Calculated properties

r²SCAN + a Boltzmann size-effect model predicts that AlAg2Li [Fm-3m, #225] ((110) top surface, current along [1-10], single crystal with fully diffuse surfaces) (remark: not checked against measurements; its bulk resistivity comes from a calculation that missed its lab check) has a film resistivity ρ at t = 5 nm, T = 295 K of 11.0 uOhm cm, a film resistivity ρ at t = 10 nm, T = 295 K of 8.21 uOhm cm and a film resistivity ρ at t = 20 nm, T = 295 K of 6.52 uOhm cm.
rev-vdW-DF2 predicts that CH3NCH(O)O(a) → CH3NCHO(a) + O(a) on the Cu(111) facet (remark: not checked against measurements) has a reaction energy for separately adsorbed reactants and products of -1.14 eV.
r²SCAN-D4/SMD//B3LYP-D4 gives the aqueous oxidation of the Si-As bond of Si(OH)3-AsH2 (a cluster model of arsenic-doped silicon) by HO2⁻ (3 further explicit waters, etchant at 1 mol/L, multistep oxidation) (remark: this method missed its lab check) a maximum Gibbs energy rise from the reactants or any minimum to a later transition state at 25 °C of 36.9 kJ mol⁻¹ and a log₁₀(k_TST/s⁻¹) per bond (25 °C, [etchant] = 1 M) of 6.3.
r²SCAN+rVV10 gives a stack of two identically oriented MoSe2 monolayers gliding from the AbA BcB to the AbA CaC arrangement (at +4% biaxial strain, sites lettered from the bottom, anions in capitals) (remark: this method missed its lab check) a shear soliton width (Frenkel-Kontorova model) of 3.45 nm.
ωB97M-V/C-PCM//B3LYP-D4 predicts that Si–Sn bond cleavage in SiH3-SnH3 (a cluster model of SiGeSn) by OH⁻ in aqueous solution (3 further explicit waters, etchant at 1 mol/L, associative path) (remark: this method missed its lab check; the change with temperature is unreliable) has a log₁₀(k_TST/s⁻¹) per bond (80 °C, [etchant] = 1 M) of 4.7.
r²SCAN+rVV10 predicts that the etch step (*O)2Si(OH)2 + H2O(g) → (*O)Si(OH)3 + *OH (H2O breaking the Si-O back bond) on SiO2(0001) (α-quartz) with a surface hydroxyl density of 9.7 nm⁻² in the form of geminal silanols (1.44 nm² cell) has a Bader charge on the reacting Si atom in the transition state of 3.33 e and a Bader charge on the reacting H atom in the transition state of 0.66 e.
r²SCAN+rVV10 gives single Rh atom on freestanding 1T-SnS2 monolayer with one S vacancy in the top S layer (where it lands from above) (remark: this method missed its lab check) a Δz from the sheet mid-plane (positive upward) of 1.65 angstrom.
CCSD(T)//PBE0-D3(BJ) predicts that the gas-phase reaction CH3C(CH2)NC(CH3)NC(CH3)CH3 → CH3C(CH3)NC(CH3)NH + CH2CCH2 (remark: not checked against measurements) has a ΔH_298K of reaction of 141.6 kJ mol⁻¹.